Calculated properties

## AgAlS2 in P-4m2, no. 115
DFT-r2SCAN results
ω_max(Γ) of the simulation cell: 468.5 cm⁻¹

## CdPbSSe in P-6m2, no. 187
rev-vdW-DF2 results
average volume per atom: 25.7 Å3/atom